DFT results

| compound | space group | system | theory | remark | surface formation energy [J m⁻²] |
|---|---|---|---|---|---|
| NiAs-type nickel bismuthide(11-20) surface | P63/mmc, no. 194 | t_film = 6.2 Å | DFT-PBEsol | - | 1.01 |
| trigonal C3 Ge1 Si3 Sn1(11-20) surface | P3m1, no. 156 | t_film = 8.3 Å | DFT (LDA) | - | 1.07 |
| Pt2Mo-type VNi2 | Immm | (100) surface, 3.8 Å film | DFT-PBE | - | 2.57 |
| wurtzite cuprous chloride(11-20) surface | P63mc, no. 186 | t_film = 7.5 Å | DFT-PBEsol | - | 0.06 |
| trigonal intermetallic Pd2In3(0001) surface | P-3m1, no. 164 | t_film = 11.3 Å | SevenNet-l3i5 (machine-learned potential) | - | 0.59 |
| tetragonal intermetallic TiAg(110) surface | P4/nmm, no. 129 | t_film = 6.0 Å | WC | doubtful: it includes the strain energy of another functional's geometry | 1.99 |
| monoclinic ordered In0.5Ga0.25Al0.25As(010) surface | Cm, no. 8 | t_film = 8.4 Å | DFT-PBE | - | 0.50 |
| orthorhombic indium gallium aluminum phosphide InGaAlP3(010) surface | Imm2, no. 44 | t_film = 7.9 Å | MACE-MPA-0 (machine-learned potential) | - | 0.67 |